[DFT (PBEsol)] Fe3CrV4 [C2, No. 5]: K_0 = 250 GPa
[DFT (r2SCAN)] Ag4Rh [I4/m, No. 87], uniaxial [001] strain of +1.2% (remark: without LO-TO splitting): highest phonon wavenumber at q = 0 (without LO–TO splitting) = 171 cm-1